Within r2SCAN+U, manganese metasilicate (space group #60) (for T = 600 K) is found to have a median free path of the heat carriers of 0.83 nm, a median group speed of heat-conducting phonon modes of 2.3 km/s and a median relaxation time τ of the heat carriers of 0.35 ps.
Within r2SCAN, KNpN2 (space group #12) (for T = 300 K) is found to have a median free path of the heat carriers of 25 nm, a median group speed of heat-conducting phonon modes of 2.6 km/s and a median relaxation time τ of the heat carriers of 9.7 ps.
Sr3GeO5 (space group P4/ncc) (at 300 K) was studied in r2SCAN, where its median free path of the heat carriers equals 9.5 nm, its median group speed of heat-conducting phonon modes equals 2.2 km/s and its median relaxation time τ of the heat carriers equals 4.4 ps.
Within r2SCAN, KLa2TaO6 (space group #12) (for T = 300 K) is found to have a median free path of the heat carriers of 35 nm, a median group speed of heat-conducting phonon modes of 2.5 km/s and a median relaxation time τ of the heat carriers of 12 ps.
Cs3LaY2S6 (space group #12) (for T = 600 K) was studied in r2SCAN+rVV10, where its median free path of the heat carriers equals 13 nm, its median group speed of heat-conducting phonon modes equals 2.2 km/s and its median relaxation time τ of the heat carriers equals 6.0 ps.
SrYAgSe3 (space group #11) (for T = 600 K) was studied in r2SCAN+rVV10, where its median free path of the heat carriers equals 11 nm, its median group speed of heat-conducting phonon modes equals 1.9 km/s and its median relaxation time τ of the heat carriers equals 5.7 ps.
Ba2GeTe5 (space group Cm) (at 300 K) was studied in r2SCAN+rVV10, where its median free path of the heat carriers equals 6.4 nm, its median group speed of heat-conducting phonon modes equals 1.4 km/s and its median relaxation time τ of the heat carriers equals 4.2 ps.
inverse spinel nickel gallate (space group #74) (for T = 300 K) was studied in r2SCAN+U, where its median free path of the heat carriers equals 250 nm, its median group speed of heat-conducting phonon modes equals 4.1 km/s and its median relaxation time τ of the heat carriers equals 49 ps.